Compound & Space group & Case & Method & Remark & Result \\
\hline
NbNaS$_3$ & R$\bar{3}$ & - & HSE & without LO-TO splitting & highest-frequency Γ mode without LO–TO splitting 420 1/cm \\
CsTaO3 & Pm-3m & - & HISS+SOC & - & calculated band-gap energy 3.41 eV \\
LiCs$_2$SbBr$_6$ & Fm$\bar{3}$m & - & SCAN & - & volume 33.9 Å³/atom \\
Na2AgScCl6 & R-3 & - & r²SCAN & - & density 2.796 g cm⁻³; average nearest-neighbor distance ⟨d$_{NN}$⟩ 2.572 Å; a 6.887 Å; lattice parameter c 17.85 Å; mean separation ⟨d⟩ between sodium and its 6 closest neighbors 2.836 Å; mean separation ⟨d⟩ between silver and its 6 closest neighbors 2.754 Å \\
Mn$_2$GeSe$_4$ & Cmmm & - & r²SCAN & not the ground state & lowest optical-branch frequency at the BZ center (negative for an imaginary mode) 72.55 1/cm \\
Mo3In & Cmmm & - & HSE & - & calculated band-gap energy 0.00 eV \\
Lu$_4$SrBa$_2$O$_9$ & R3 & - & GGA-PBEsol & - & enthalpy of formation -3.29 eV/atom \\
GeSiCSn & Cc & pressurized to 2.5 GPa & HSE & - & calculated minimum direct band gap 0.451 eV \\